HfZrGeSi3N8 (space group Pm)
functional: GGA-PBE
electron effective mass: 1.03 m_e

orthorhombic MgTaVO₆ (space group Amm2)
functional: GGA-PBEsol
remark: doubtful
electron effective mass: 2.15 m_e

cubic Cs₂SiCl₆ (space group Fm3̄m)
functional: GGA-PBEsol
electron effective mass: 0.64 m_e

Al3BiO6 (space group R3)
functional: GGA-PBEsol
electron effective mass: 0.60 m_e

monoclinic MgPb₃I₈ (space group P2/m), two-dimensional (2D) nanosheet, thickness of 2 layers
functional: PBEsol+D3
electron effective mass: 0.26 m_e

CdZnSiO4 (space group Imma)
functional: GGA-PBEsol
electron effective mass: 0.28 m_e

Al8P7Sb (space group Cm)
functional: GGA-PBE
remark: doubtful
electron effective mass: 0.40 m_e

rhombohedral Na₃AgTa₂Sb₂O₁₂ (space group R3)
functional: GGA-PBE
electron effective mass: 0.47 m_e

monoclinic ordered Sc₀.₇₅Al₀.₁₂₅In₀.₁₂₅N (space group Cm)
functional: r²SCAN
electron effective mass: 0.35 m_e

trigonal ordered Sn₀.₇₅Ge₀.₂₅SSe (space group P3m1)
functional: vdW-DF-C09
electron effective mass: 0.48 m_e

monoclinic In₂GaAl₃Sb₂As₄ (space group Cm)
functional: DFT-LDA
electron effective mass: 0.03 m_e

SnPtSe4 (space group C2/m)
functional: r²SCAN+rVV10
electron effective mass: 0.34 m_e

Ge3SnSi2N8 (space group Pm)
functional: rev-vdW-DF2
electron effective mass: 0.29 m_e

monoclinic Cu₃Al₂InO₆ (space group C2/m)
functional: PBE+D3
electron effective mass: 0.60 m_e

Ti4Ni4Si3Ge (space group P-43m)
functional: GGA-PBEsol
electron effective mass: 0.85 m_e

rhombohedral ScGa₃O₆ (space group R3)
functional: GGA-PBE
electron effective mass: 0.31 m_e